- HoSCl (Pmmn, no. 59): rev-vdW-DF2 a-axis lattice constant 4.015 Å, lattice parameter b 5.327 Å, c-axis lattice parameter 7.340 Å, mass density 4.917 g cm⁻³, average distance from each atom to its closest neighbor 2.671 Å, distance from holmium to the closest atom in its first coordination shell 2.653 Å
- ZnHf2O (Cmcm, no. 63): SevenNet-l3i5 (machine-learned potential) (remark: doubtful: it relaxed to a cell whose proportions differ from the given one's by over 8%) lowest zone-center optical phonon frequency (negative if imaginary) 55.74 cm-1
- NiMg4O5 (C2/m, no. 12), parallel spin configuration: WC largest atomic spin magnetic moment 1.556 Bohr magnetons
- In2Ga3As5 (Imm2): r2SCANh calculated minimum direct energy gap 0.839 eV; vs experiment: Ga0.6In0.4As (alloy, F-43m): band gap = 0.9 eV (polycrystal, direct, n-type, extrapolated to 0 K, optical absorption)
- Be5Hg3S7Se (P3m1, no. 156): CAM-B3LYP calculated band gap Eg 4.09 eV
- TaLuSe4 (P2/c, no. 13): DFT-HSE06 a-axis lattice constant 6.465 Å, lattice parameter b 6.940 Å, c-axis lattice parameter 6.721 Å, mass density 7.604 g cm⁻³, average distance from each atom to its closest neighbor 2.557 Å, cell angle beta (conventional cell) 103.3 degrees
- VTaS4 (C2/m, no. 12): HSE06+D3(BJ) (remark: doubtful) calculated band gap Eg 0.26 eV
- ZrPd2PtSi4 (Pm): DFT-r2SCAN N(E) within ~0.2 eV of EF 0.379 states/eV per atom
- NbV2TiO8 (C222, no. 21): DFT-r2SCAN a-axis lattice constant 5.366 Å, lattice parameter b 9.694 Å, c-axis lattice parameter 5.381 Å, mass density 4.398 g cm⁻³, average distance from each atom to its closest neighbor 1.935 Å
- Cd3Mg2S3Se2 (Imm2, no. 44), [001] axis strained by +1%, remaining dimensions unchanged: MACE-MPA-0 (machine-learned potential) strain energy 0.482 meV per atom, uniaxial stress σ (positive in tension) 0.580 GPa
- K2PbCl4 (potassium tetrachloroplumbate(II)) (C2/m, no. 12), biaxial ε∥ = -1.6%, (001) plane: PET-OMAD-S (machine-learned potential) strain energy 1.315 meV per atom, mean in-plane stress σ∥ (positive = tensile) -0.436 GPa
- 1T-PtSe2 (P-3m1): HSE06+D3(BJ) N(E) within ~0.2 eV of EF 0.066 states/eV per atom